rhombohedral CaLa₂Ir (#166) by hybrid DFT (HSE06) => D(E) averaged from about 0.2 eV below to about 0.2 eV above EF 0.729 states/eV per atom, mean Fermi speed 3.841 10⁵ m/s, shear modulus (VRH average) 11.34 GPa, VRH-averaged elastic modulus E 29.58 GPa, elastic stiffness c11 57.21 GPa, elastic stiffness c12 20.50 GPa
monoclinic InBiSb₂Se₂Te₄ (#6) by rVV10 => bulk elastic modulus 36 GPa